tetragonal Ir4TiY2Si3 (No. 115) / r2SCAN meta-GGA / orbital-resolved DOS at E_F for Y 4d (eV⁻¹ per Y atom): 0.54 / orbital-resolved DOS at E_F for Ti 3d (eV⁻¹ per Ti atom): 0.98 / orbital-resolved DOS at E_F for Ir 5d (eV⁻¹ per Ir atom): 0.25 / orbital-resolved DOS at E_F for Si 3p (eV⁻¹ per Si atom): 0.28
orthorhombic IrRhTi2 (No. 65) / r2SCAN meta-GGA / orbital-resolved DOS at E_F for Ti 3d (eV⁻¹ per Ti atom): 1.46 / orbital-resolved DOS at E_F for Rh 4d (eV⁻¹ per Rh atom): 0.56 / orbital-resolved DOS at E_F for Ir 5d (eV⁻¹ per Ir atom): 0.30
Sr2Pt2Zn15 (R-3m) / r2SCAN meta-GGA / orbital-resolved DOS at E_F for Sr 4d (eV⁻¹ per Sr atom): 0.59 / orbital-resolved DOS at E_F for Pt 5d (eV⁻¹ per Pt atom): 0.19 / orbital-resolved DOS at E_F for Zn 3d (eV⁻¹ per Zn atom): 0.007
monoclinic ZnPdSr2N (No. 11) / r2SCAN meta-GGA / orbital-resolved DOS at E_F for Sr 4d (eV⁻¹ per Sr atom): 0.38 / orbital-resolved DOS at E_F for Pd 4d (eV⁻¹ per Pd atom): 0.093 / orbital-resolved DOS at E_F for Zn 3d (eV⁻¹ per Zn atom): 0.023 / orbital-resolved DOS at E_F for N 2p (eV⁻¹ per N atom): 0.34
tetragonal BiAg2BaSb (No. 129) / r2SCAN+rVV10 / orbital-resolved DOS at E_F for Ba 5d (eV⁻¹ per Ba atom): 0.20 / orbital-resolved DOS at E_F for Ag 4d (eV⁻¹ per Ag atom): 0.072 / orbital-resolved DOS at E_F for Bi 6s (eV⁻¹ per Bi atom): 0.039 / orbital-resolved DOS at E_F for Bi 6p (eV⁻¹ per Bi atom): 0.51 / orbital-resolved DOS at E_F for Sb 5s (eV⁻¹ per Sb atom): 0.009 / orbital-resolved DOS at E_F for Sb 5p (eV⁻¹ per Sb atom): 0.44
YMg5Rh (Cmcm) / r2SCAN meta-GGA / orbital-resolved DOS at E_F for Y 4d (eV⁻¹ per Y atom): 0.77 / orbital-resolved DOS at E_F for Rh 4d (eV⁻¹ per Rh atom): 0.33
hexagonal Ga3Zn3CuPd2 (No. 189) / r2SCAN meta-GGA / orbital-resolved DOS at E_F for Pd 4d (eV⁻¹ per Pd atom): 0.17 / orbital-resolved DOS at E_F for Cu 3d (eV⁻¹ per Cu atom): 0.047 / orbital-resolved DOS at E_F for Zn 3d (eV⁻¹ per Zn atom): 0.008 / orbital-resolved DOS at E_F for Ga 4s (eV⁻¹ per Ga atom): 0.069 / orbital-resolved DOS at E_F for Ga 4p (eV⁻¹ per Ga atom): 0.28
rhombohedral Al3RuHf2 (No. 166) / r2SCAN meta-GGA / orbital-resolved DOS at E_F for Hf 5d (eV⁻¹ per Hf atom): 1.25 / orbital-resolved DOS at E_F for Ru 4d (eV⁻¹ per Ru atom): 0.81 / orbital-resolved DOS at E_F for Al 3p (eV⁻¹ per Al atom): 0.23
orthorhombic CrW2 (No. 63) / r2SCAN meta-GGA / orbital-resolved DOS at E_F for W 5d (eV⁻¹ per W atom): 0.30 / orbital-resolved DOS at E_F for Cr 3d (eV⁻¹ per Cr atom): 0.55
hexagonal In3NiCa3Ge2 (No. 189) / r2SCAN meta-GGA / orbital-resolved DOS at E_F for Ca 3d (eV⁻¹ per Ca atom): 0.17 / orbital-resolved DOS at E_F for Ni 3d (eV⁻¹ per Ni atom): 0.16 / orbital-resolved DOS at E_F for In 5s (eV⁻¹ per In atom): 0.042 / orbital-resolved DOS at E_F for In 5p (eV⁻¹ per In atom): 0.24 / orbital-resolved DOS at E_F for Ge 4s (eV⁻¹ per Ge atom): 0.005 / orbital-resolved DOS at E_F for Ge 4p (eV⁻¹ per Ge atom): 0.28
CaIrCuSi2 (I-4m2) / r2SCAN meta-GGA / orbital-resolved DOS at E_F for Ca 3d (eV⁻¹ per Ca atom): 0.31 / orbital-resolved DOS at E_F for Ir 5d (eV⁻¹ per Ir atom): 0.49 / orbital-resolved DOS at E_F for Cu 3d (eV⁻¹ per Cu atom): 0.14 / orbital-resolved DOS at E_F for Si 3p (eV⁻¹ per Si atom): 0.33
trigonal Ta7Ba8O24 (No. 156) / r2SCAN meta-GGA / orbital-resolved DOS at E_F for Ba 5d (eV⁻¹ per Ba atom): 0.029 / orbital-resolved DOS at E_F for Ta 5d (eV⁻¹ per Ta atom): 0.51 / orbital-resolved DOS at E_F for O 2p (eV⁻¹ per O atom): 0.024
monoclinic Zn6Rh2Mg (No. 12) / r2SCAN meta-GGA / orbital-resolved DOS at E_F for Rh 4d (eV⁻¹ per Rh atom): 0.47 / orbital-resolved DOS at E_F for Zn 3d (eV⁻¹ per Zn atom): 0.008
hexagonal Sn2NiZr6 (No. 189) / r2SCAN meta-GGA / orbital-resolved DOS at E_F for Zr 4d (eV⁻¹ per Zr atom): 0.96 / orbital-resolved DOS at E_F for Ni 3d (eV⁻¹ per Ni atom): 0.39 / orbital-resolved DOS at E_F for Sn 5s (eV⁻¹ per Sn atom): 0.010 / orbital-resolved DOS at E_F for Sn 5p (eV⁻¹ per Sn atom): 0.23
LiBa2OsN4 (P21/m) / r2SCAN meta-GGA / orbital-resolved DOS at E_F for Ba 5d (eV⁻¹ per Ba atom): 0.21 / orbital-resolved DOS at E_F for Os 5d (eV⁻¹ per Os atom): 0.83 / orbital-resolved DOS at E_F for N 2p (eV⁻¹ per N atom): 0.24
orthorhombic In3Se (No. 44) / r2SCAN+rVV10 / orbital-resolved DOS at E_F for In 5s (eV⁻¹ per In atom): 0.11 / orbital-resolved DOS at E_F for In 5p (eV⁻¹ per In atom): 0.23 / orbital-resolved DOS at E_F for Se 4p (eV⁻¹ per Se atom): 0.21